Crystal, Symmetry, Case, Functional, Remark, Surface formation energy [J/m2]
MnFe8(100) slab, I4/mmm, 8.4 Å thin film, DFT (r2SCAN), doubtful: it includes the strain energy of another functional's geometry, 2.51
Cr2ZnC(11-20) slab, R-3m, 7.0 Å thin film, DFT-PBEsol, -, 2.75
LiLuTe2, P-3m1, "(11-20) surface, 6.3 Å film", r²SCAN+D3(BJ)-ATM, -, 0.83
potassium hexafluoroiridate(V), R-3m, "(11-20) facet, 3.8 Å thin film", SevenNet-0 (machine-learned potential), -, 0.06